Computed values

MeOH adsorbed on bare WC(0001), ending in W (molecular adsorption, coverage 1.14 nm⁻²) was studied in vdW-DF2, where its shortest bond from adsorbate O to surface W equals 2.36 Å.